Simulation summary

ωB97X-D3(BJ) predicts that the gas-phase protolysis Ti(N(CH3)2)2Cl2 + N2H4 → Ti(N(CH3)2)(NH2NH)Cl2 + HN(CH3)2 has a Ti-N distance (new bond in the first product) of 1.86 Å, a Ti-N Mayer bond order (new bond in the first product) of 1.38, a Hirshfeld charge on the Ti in the first product of 0.41 e, a H-N distance (new bond in the second product) of 1.01 Å and a H-N Mayer bond order (new bond in the second product) of 0.98.
ωB97X-D3(BJ) gives the reactant complex of the gas-phase ligand exchange Ti(N(CH3)2)3Cp + AlCl3 → Ti(N(CH3)2)2CpCl + Al(N(CH3)2)Cl2 (spin multiplicity 1) a Ti-N distance (bond that the reaction breaks) of 2.15 Å, a Ti-N Mayer bond order (bond that the reaction breaks) of 0.54, a Al-Cl distance (bond that the reaction breaks) of 2.13 Å, a Al-Cl Mayer bond order (bond that the reaction breaks) of 1.04, a Ti-Cl distance (bond that the reaction forms) of 3.94 Å and a Ti-Cl Mayer bond order (bond that the reaction forms) of 0.06.
B3LYP-D4/C-PCM gives the first transition state in the aqueous cleavage of the Ti-N bond of TiF3-NHTi(OH)3 (a cluster model of the oxidised surface of a nitride of Ti) by HF with H3O⁺ (3 further explicit waters, etchant at 1 mol/L, its parts already together, a path on which the metal first binds the new group; at this point: Ti-F forms) a Ti-N distance (bond to the leaving group) of 2.140 Å, a magnitude of the imaginary frequency of 82 cm-1, a Ti-F distance (forming bond) of 2.945 Å and an angle between the forming bond and the bond to the leaving group of 94 degrees.
ωB97X-D3(BJ) predicts that the gas-phase protolysis Ti(N(CH3)2)3Cp + CH3OH → Ti(N(CH3)2)2(CH3O)Cp + HN(CH3)2 has a Ti-N distance (reacting bond in the first reactant) of 1.91 Å, a Ti-N Mayer bond order (reacting bond in the first reactant) of 1.00, a Hirshfeld charge on the Ti in the first reactant of 0.44 e, a H-O distance (reacting bond in the second reactant) of 0.96 Å and a H-O Mayer bond order (reacting bond in the second reactant) of 0.98.